{"formula": "aqueous cleavage of the Si-O bond of Si(OH)2-O in the ring Si(OH)2O(SiH2O)4 (a cluster model of SiO2) by HF with HCl", "case": "3 further explicit waters, etchant at 1 mol/L, its parts already together, associative path", "xc": "ωB97M-V/C-PCM//B3LYP-D4", "remark": "this method missed its lab check", "G(reactant complex) − G(separated reactants) at 25 °C [kJ/mol]": 16.7, "ΔG at 25 °C from the separated reactants to the first transition state (Si–F bond formation with hydrogen transfer) [kJ/mol]": 65.7, "Gibbs free energy of the first intermediate (adduct) relative to the separated reactants at 25 °C [kJ/mol]": 46.3, "ΔG(IM2) relative to isolated reactants (adduct, T = 25 °C) [kJ/mol]": 32.4, "relative Gibbs energy of TS3 (Si-O scission, 25 °C, separated reactants = 0) [kJ/mol]": 36.2, "ΔGPC relative to isolated reactants (T = 25 °C) [kJ/mol]": 0.3}